LaPt (space group P63/mmc)
functional: PBEsol
Θ_D (elastic): 172.1 K

Ti3V3MoNi (space group R-3)
functional: MACE-MPA-0 (machine-learned potential)
B_0: 120 GPa